Simulation summary

[HISS+SOC] NaLiAg2Sr2S4 (No. 8) (remark: doubtful: it includes the strain energy of another functional's geometry): energy of mixing from NaLi3Sr2S4 and NaAg3Sr2S4 in the Cm structure = -6.973 meV/atom